DFT results

hexagonal Ru (ruthenium metal) (P6₃/mmc), rhodium on the ruthenium site at the prism-plane a-type edge dislocation, Burgers vector 1/3⟨11-20⟩, line along [0001], glide plane (1-100), one defect per 8.5 Å of line by PBEsol => shortest interatomic distance to Rh in the bulk crystal 2.64 Å, Lowdin charge of Rh, bulk 0.20 e
Si (Fd-3m), Rh on Si's site at the Frank partial of interstitial type, Burgers vector 1/3⟨111⟩, line along ⟨110⟩, fault plane (111), core structure: 5/7 ring, with every atom fourfold, one defect per 15.4 Å of line by r2SCAN => dNN(Rh) at the dislocation core, q = 0 2.26 Å, net atomic charge of Rh at the dislocation core from Löwdin population analysis, charge state 0 0.20 e, local magnetic moment of Rh at the dislocation core, charge state 0 (Hirshfeld partitioning) 0.17 μ_B, distance from the dislocation core center to the most stable site, q = 0 0.9 Å, excess Voronoi cell volume in the defect-free core at its preferred segregation site (charge state 0) -3.9 %
one Rh atom incorporated in the a-SiC:H network with 42% H, charge +3, mean over cells' lowest sites by r2SCAN (remark: this method missed its lab check; the glass is a bond-switching model; charge or spin leaves the guest in some cells) => distance from Rh to its nearest neighbor 1.96 Å
rhodium interstitial in amorphous SiO₂, charge -1, mean over cells' lowest sites by r2SCAN (remark: this method missed its lab check; a learned potential made the glass) => distance from Rh to its nearest neighbor 2.00 Å
cubic Ta (tantalum metal) (Im-3m), substitutional Rh on the Ta site at the 1/2⟨111⟩ edge dislocation, Burgers vector 1/2⟨111⟩, line along ⟨112⟩, glide plane (110), one defect per 8.0 Å of line by PBEsol => shortest interatomic distance to Rh in the bulk crystal 2.81 Å, Lowdin charge of Rh, bulk 0.26 e
rhodium interstitial in amorphous HfSiO₄, charge 0, mean over cells' lowest sites by r2SCAN (remark: this method missed its lab check; a learned potential made the glass) => distance from Rh to its nearest neighbor 2.14 Å
additional Rh atom in F-doped silica glass (SiOF) with 7% F, charge 0, mean over cells' lowest sites by r2SCAN (remark: this method missed its lab check; the glass is a bond-switching model) => distance from Rh to its nearest neighbor 1.99 Å